At the r2SCAN+rVV10 level, the (010) surface of BaLaCuTe3 [Cmcm] shows a surface energy γ of 0.55 J/m2.
According to DFT (r2SCAN), the (103) surface of Mn4Si7 [P-4c2] (remark: may be polar) has a surface energy γ of 2.06 J/m2.
At the r2SCAN+rVV10 level, a Na2Th3Te6(001) slab [C2/m] shows a surface energy γ of 0.32 J/m2.
At the DFT (r2SCAN) level, a Ge15RuTe8Se8(1-11) slab [P1] shows a surface energy γ of 0.22 J/m2.